r2SCAN gives Ba2SrLaRu2Ta2O12 [P42/nnm, tetragonal] a density of 7.99 g/cm³, a cohesive energy of 6.42 eV/atom and a states at Fermi level of 0.277 per eV per atom.